First-principles data

DD-PBE0 on HSE06 geometries run on monoclinic HfO2 (space group No. 14), In atom occupying a Hf lattice site, charge +1, spin 1, about C1 symmetry, nucleus: Hf with 7 O at 2.04 to 2.20 Å, 2.14 Å from the atom with the most spin (remark: a lower, rearranged state exists; the isotropic part lacks core polarization) finished: Hf-177 isotropic HFCC = -9.20 MHz, ¹⁷⁷Hf anisotropic hyperfine parameter b (A∥ = a + 2b) = -0.35 MHz